Calculated properties

Formula; Space group; Case; Theory; Remark; Result
Bi3 S1 Sc4; Cmmm; -; PBEsol; -; θ_D from the mean sound velocity 262.3 K
Co1 Ru3 Si5 W1; P4mm; -1.2% equibiaxial strain in (001); PBEsol; -; V/N 12 A^3/atom
Mn4FePtPd4; P4mm; -; HISS; not the ground state; "electronic DOS in a window of about ±0.2 eV centered on the Fermi energy 0.256 states/eV per atom; degree of spin polarisation around E_F -9.35 %; largest single-site spin moment (m_max) 4.556 μB"
sigma-phase Ta2Al; -; -; SevenNet-0 (machine-learned potential); -; V/N 17 A^3/atom